First-principles data

tetragonal Li2HgZrF8 [#82] by crystal optics for second-harmonic generation (r2SCAN's bands, shifted to HSE06's gap) → short-wavelength cut-off of the phase-matching (PM) range 281 nm, birefringence at a wavelength of 532 nm 0.049